DFT results

| crystal | symmetry | system | functional | remark | substitution energy [eV] |
|---|---|---|---|---|---|
| hafnium triselenide | No. 11 | Co$_{Se}$ (site 1 of 3), 1 in 24 | r²SCAN+rVV10 | doubtful | 1.01 |
| CuCr$_2$Te$_4$ | No. 141 | Fe$_{Cu}$, 1 in 4 | LDA | doubtful: it includes the strain energy of another functional's geometry | 1.19 |
| Na$_2$TaBiO$_6$ | No. 146 | Cd$_{Na}$ (site 2 of 2), 1 in 8 | BLYP | - | 1.02 |
| Y$_8$BTe$_4$Se$_3$ | No. 166 | I$_{Te}$ (site 1 of 2), 1 in 8 | r²SCAN+SOC | doubtful: it includes the strain energy of another functional's geometry | 0.56 |
| half-Heusler TiPtGe | No. 216 | Y$_{Pt}$, 1 in 8 | TM | doubtful: it includes the strain energy of another functional's geometry | 5.90 |
| beta-Ti$_3$Au | No. 223 | Mn$_{Ti}$, 1 in 24 | HSE06 | doubtful: the cells may be in different spin or electronic states, so their differences needn't come from the stated change | -0.77 |
| Cd6HgSe3Te4 | Imm2 | S substituting for Te (site 1 of 4), 1 in 8 | HSE06 | doubtful: it includes the strain energy of another functional's geometry | -0.25 |
| rock-salt manganese mononitride | No. 225 | F$_{N}$, 1 in 16 | HSE06 | not the ground state | -3.31 |
| MgScZnIn | No. 216 | Au$_{Mg}$, 1 in 8 | r²SCAN+SOC | - | -0.12 |
| Mn$_2$CoGe | No. 216 | Cr$_{Ge}$, 1 in 8 | r2SCAN | doubtful | 0.07 |
| Cu$_2$HfAs$_2$ | No. 164 | S$_{As}$, 1 in 18 | PET-OMat-S (machine-learned potential) | - | -0.30 |
| Zr5P2S4 | R-3m | Se substituting for P, 1 in 6 | r²SCAN-L | doubtful: it includes the strain energy of another functional's geometry | 0.49 |